Calculated properties

CoPt5 (P4/mmm, No. 123) by r²SCAN => interband ε2 (3 eV) 12, interband ε2 (5 eV) 5.3
Sc2AsSe (P63/mmc, No. 194) by r²SCAN => interband ε2 (0.5 eV) 4.3, interband ε2 (0.75 eV) 5.0, interband ε2 (1 eV) 9.8, interband ε2 (1.25 eV) 12, interband ε2 (1.5 eV) 8.1, interband ε2 (2 eV) 7.0
ScRh2Sn (I4/mmm) by r²SCAN => interband ε2 (3 eV) 14, interband ε2 (5 eV) 13
Zr6SiTe2 (P-62m, No. 189) by r²SCAN => interband ε2 (3 eV) 13, interband ε2 (5 eV) 9.5
Co2RuIr2 (P-3m1) by r²SCAN => interband ε2 (3 eV) 19, interband ε2 (5 eV) 6.6
AuZn2Sn (Cm, No. 8) by r²SCAN => interband ε2 (3 eV) 12, interband ε2 (5 eV) 3.4
SrHg2Sn2 (C2/m) by r²SCAN => interband ε2 (0.5 eV) 32, interband ε2 (0.75 eV) 30, interband ε2 (1 eV) 29, interband ε2 (1.25 eV) 33, interband ε2 (1.5 eV) 35, interband ε2 (2 eV) 26
BaAg2InGa (Imm2, No. 44) by r²SCAN => interband ε2 (3 eV) 7.2, interband ε2 (5 eV) 4.7
Hf2VMn3 (R-3m) by r²SCAN => interband ε2 (3 eV) 18, interband ε2 (5 eV) 8.5
HfRh3B (Pm-3m) by r²SCAN => interband ε2 (3 eV) 24, interband ε2 (5 eV) 13
Ca2CuSn2 (C2/m, No. 12) by r²SCAN => interband ε2 (0.5 eV) 11, interband ε2 (0.75 eV) 9.2, interband ε2 (1 eV) 11, interband ε2 (1.25 eV) 12, interband ε2 (1.5 eV) 15, interband ε2 (2 eV) 22
Sr2PtGe (P21/m) by r²SCAN => interband ε2 (0.5 eV) 22, interband ε2 (0.75 eV) 12, interband ε2 (1 eV) 13, interband ε2 (1.25 eV) 28, interband ε2 (1.5 eV) 16, interband ε2 (2 eV) 11
TiNb4Zn (P4/mmm) by r²SCAN => interband ε2 (0.5 eV) 73, interband ε2 (0.75 eV) 71, interband ε2 (1 eV) 56, interband ε2 (1.25 eV) 45, interband ε2 (1.5 eV) 31, interband ε2 (2 eV) 21
ordered Nb3W0.5Mo0.5 (Amm2, No. 38) by r²SCAN => interband ε2 (3 eV) 20, interband ε2 (5 eV) 22
HfNb3 (Immm, No. 71) by r²SCAN => interband ε2 (0.5 eV) 97, interband ε2 (0.75 eV) 57, interband ε2 (1 eV) 51, interband ε2 (1.25 eV) 36, interband ε2 (1.5 eV) 23, interband ε2 (2 eV) 12
Nb6MoZn (I4/mmm, No. 139) by r²SCAN => interband ε2 (3 eV) 17, interband ε2 (5 eV) 14